DFT results

formula; case; theory; remark; lowest-formation-energy charge state with the Fermi level at the valence band edge of 4H-SiC [e]
V_O near the nitrided SiO2/polar-face 4H-SiC interface; 2.0 Å into the amorphous SiO2 from interface 1, the Si face, (0001), of 4H-SiC against nitrided SiO2, at a site bonded to 2 Si; HSE06 hybrid DFT; "one site in one model; shallow levels aren't counted; probably a metastable form"; 2